First-principles data

Formula; Space group; System; Functional; Summed spin population Σρ(Si) [electrons]; Summed spin population Σρ(Sn) [electrons]; Summed spin population Σρ(Zn) [electrons]
diamond cubic Si; No. 227; Sn(Si)-Zn(Si), defect charge -1, electron spin 1/2, point symmetry close to C_3v; r2SCAN on HSE06 geometries; 0.57; 0.28; 0.14